Calculations on Y2Co2CSn2 (C2/m) with PET-OMat-S (machine-learned potential) yield a ΔEf of -0.49 eV atom⁻¹.
Calculations on OsLiF6 (R-3, No. 148) with r2SCAN meta-GGA yield a ΔEf of -2.33 eV atom⁻¹.
Calculations on Sn2InPd3 (P6/mmm, No. 191) (P6/mmm-ordered, unlike-pair fraction 30%) with r2SCAN meta-GGA yield a ΔEf of -0.47 eV atom⁻¹.
Calculations on CsHSb2MoO9 (P21/c, No. 14) with r2SCAN meta-GGA yield a ΔEf of -1.65 eV atom⁻¹.
With rVV10, we obtain for SnSSe (Pccm, No. 49) a ΔEf of -0.28 eV atom⁻¹.
Calculations on CrW3Zr2 (R-3m, No. 166) with OFR2 (remark: doubtful: it includes the strain energy of another functional's geometry) yield a ΔEf of -0.09 eV atom⁻¹.
Calculations on FeTiO3 (R-3c, No. 167) with AM05 (remark: not the ground state; doubtful: it includes the strain energy of another functional's geometry) yield a ΔEf of -2.05 eV atom⁻¹. Experiment gives FeTiO3 (ilmenite, R-3) a formation enthalpy of -1231.9 kJ/mol (298.15 K).
With vdW-DF2, we obtain for Nb2ZrSi2C5 (P3m1, No. 156) a ΔEf of -0.07 eV atom⁻¹.
With DFT (PBEsol), we obtain for Ga2CuTi (Cmcm, No. 63) a ΔEf of -0.31 eV atom⁻¹.
Calculations on barium ruthenate (P21/m, No. 11) with r2SCAN meta-GGA yield a ΔEf of -1.87 eV atom⁻¹.
With TM, we obtain for ReCaF6 (R-3m, No. 166) a ΔEf of -2.71 eV atom⁻¹.
Calculations on Ru3Zr3GeSi2 (P-62m, No. 189) with HSE06 hybrid DFT (remark: doubtful: it includes the strain energy of another functional's geometry) yield a ΔEf of -1.01 eV atom⁻¹.
With MS-PBEl, we obtain for MnTiCaP2 (I-4m2, No. 119) (remark: doubtful: it includes the strain energy of another functional's geometry) a ΔEf of -0.85 eV atom⁻¹.
With r2SCAN meta-GGA, we obtain for Ag3RuMg4 (P4/mmm, No. 123) a ΔEf of -0.11 eV atom⁻¹.
With DFT (PBEsol), we obtain for Mg2Ge3 (C2/m, No. 12) a ΔEf of -0.02 eV atom⁻¹.
Calculations on Hf3ScBi2 (P-4m2) with PET-OMat-S (machine-learned potential) yield a ΔEf of -0.09 eV atom⁻¹.
Calculations on ZnRh7 (Fm-3m, No. 225) with BLYP yield a ΔEf of -0.09 eV atom⁻¹.
With PBEsol+D3, we obtain for InSeBr (P63mc) a ΔEf of -0.87 eV atom⁻¹.
With HSE06 hybrid DFT, we obtain for AuPd4Sb (R-3m) a ΔEf of -0.21 eV atom⁻¹.
With MS0, we obtain for AlCdAgTe3 (Cm, No. 8) (remark: doubtful: it includes the strain energy of another functional's geometry) a ΔEf of -0.41 eV atom⁻¹.
Calculations on Cu2CoBa (R-3m, No. 166) with DFT-LDA (remark: doubtful: it includes the strain energy of another functional's geometry) yield a ΔEf of 0.25 eV atom⁻¹.
Calculations on Ag4Cu5Al3 (P3m1) with SOGGA (remark: doubtful: it includes the strain energy of another functional's geometry) yield a ΔEf of -0.06 eV atom⁻¹.
With PET-MAD-S 1.6 (machine-learned potential), we obtain for RhLuNaSb (P4222, No. 93) a ΔEf of -0.49 eV atom⁻¹.
With AM05, we obtain for Ti2ZrBa3O9 (P-3m1, No. 164) (remark: doubtful: it includes the strain energy of another functional's geometry) a ΔEf of -3.28 eV atom⁻¹.
With DFT (PBEsol), we obtain for Ni3GaC (Pm-3m) a ΔEf of -0.13 eV atom⁻¹.
With DFT (PBEsol), we obtain for In4Ni4Ru3FeMn4 (P-43m, No. 215) a ΔEf of 0.08 eV atom⁻¹.
Calculations on Y4BSeS2 (Imma, No. 74) (Imma-ordered, unlike-pair fraction 62%) with r2SCAN+SOC (remark: doubtful: it includes the strain energy of another functional's geometry) yield a ΔEf of -1.77 eV atom⁻¹.
Calculations on AlYLaMg (P-43m, No. 215) with optB88-vdW yield a ΔEf of -0.28 eV atom⁻¹.
Calculations on FeTi3S6 (R-3, No. 148) with MACE-MPA-0 (machine-learned potential) yield a ΔEf of -1.20 eV atom⁻¹.
With HSE06 hybrid DFT, we obtain for Zn3HgMgTe5 (Imm2, No. 44) a ΔEf of -0.62 eV atom⁻¹.
With DFT-LDA, we obtain for LiCu2Au (I-4m2, No. 119) (remark: doubtful: it includes the strain energy of another functional's geometry) a ΔEf of -0.19 eV atom⁻¹.
With DFT-LDA, we obtain for MoTaSeTe3 (P3m1) (remark: doubtful: it includes the strain energy of another functional's geometry) a ΔEf of -0.34 eV atom⁻¹.